formula, symmetry, system, method, remark, result
Ga4BrCl3, Cm, -, rVV10, -, mean bond length at the Cl site for 2-fold coordination 2.466 angstrom; mean bond length at the Br site for 2-fold coordination 2.599 angstrom
Zr3RuPt2, "P4/mmm, no. 123", -, DFT-r2SCAN, -, cell length a 3.251 angstrom; unit-cell parameter c 10.36 angstrom; ρ_calc 11.61 g/cm³; average nearest-neighbour interatomic distance 2.844 angstrom; mean bond length at the Zr site for 8-fold coordination 2.876 angstrom
MgHgS2, "P-4m2, no. 115", -, WC, -, mean atomic volume 24 Å³/atom
SnGe7Si4, "P3m1, no. 156", -, mBEEF, doubtful: the cell isn't fully relaxed, mean atomic volume 23 Å³/atom
Pd2Si, "I4/mmm, no. 139", -, DFT-r2SCAN, -, bulk modulus 176 GPa
CsK2InCl6, "R3, no. 146", -, B3PW91, -, theoretical minimum direct band gap 5.612 eV
AlIn2GaS2Se4, "P1, no. 1", -, DFT-r2SCAN, -, static dielectric constant ε_0 10
CdSnSe, "P3m1, no. 156", -, DFT-HSE06, -, density of states N(E) averaged over approximately E_F ± 0.2 eV 0.289 states/eV per atom; mean carrier speed at the Fermi energy 8.338 10⁵ m/s; G_H 17.84 GPa; isotropic Young's modulus in the Voigt–Reuss–Hill (VRH) scheme 46.73 GPa; C11 65.70 GPa; C12 17.24 GPa
K2TlAsCl6, R3, "+1.6% biaxial strain in the (11-20) plane, other dimensions held", DFT-HSE06, "doubtful: the cells may differ in a second way, such as a distortion that only some of them made, so their differences needn't come from the stated change", theoretical minimum direct band gap 3.300 eV
Ga5AlN6, "Cmmm, no. 65", -1% biaxial strain in the (001) plane, MS-B86bl, -, theoretical energy band gap 0.8 eV
CdInPSe, R3m, -, WC, -, mean atomic volume 27 Å³/atom
GeSbF5, "C2/c, no. 15", -, DFT-PBEsol, -, θ_D^el 218.8 K
PbSbO2Br, "I4mm, no. 107", -, DFT-r2SCAN, -, ρ_calc 7.382 g/cm³; average nearest-neighbour interatomic distance 2.439 angstrom; cell length a 3.877 angstrom; unit-cell parameter c 13.20 angstrom; Sb-site bond length averaged over the 4 nearest neighbours 2.153 angstrom
Zn4Bi2IBr, "I-4, no. 82", -, DFT-r2SCAN, -, electron effective mass m* 0.06 mₑ
Ti2SiAsTe2, "P-4m2, no. 115", -, rVV10, -, formation enthalpy -0.5 eV/atom
GaBAs2, "P3m1, no. 156", -1.2% biaxial strain in the (0001) plane, DFT-HSE06, -, theoretical minimum direct band gap 1.060 eV
Ba2OBrI, "C2/m, no. 12", -, r²SCAN+D4, -, "minimum optical phonon frequency ω_min at the Γ point (imaginary modes negative) 31.00 cm^-1; mean clamped-ion dielectric constant 3.087; n_avg (long-wavelength limit, mean over directions) 1.757"
SrZrPd2, "P4/mmm, no. 123", -, DFT-PBEsol, -, resistivity ρ at 300 K 19 μΩ-cm
Na2CaSnSTe3, "Cm, no. 8", -, PET-OMat-S (machine-learned potential), -, bulk modulus 21 GPa
InAl4N5, "R3m, no. 160", -, DFT-PBEsol, -, static dielectric constant ε_0 10
InAl3N3Sb, "P3m1, no. 156", -, r²SCAN+rVV10, -, formation enthalpy -1.1 eV/atom
K2LaAgI6, "P-3m1, no. 164", -, DFT-PBEsol, -, electron effective mass m* 0.76 mₑ
RuRh2Ag, P3m1, on the lattice of RuCo2Ag, MACE-MPA-0 (machine-learned potential), -, minimum optical phonon frequency ω_min at the Γ point (imaginary modes negative) 84.48 cm^-1
CaMg2Ga4, "I4/mmm, no. 139", -, DFT-HSE06, -, theoretical energy band gap 0.0 eV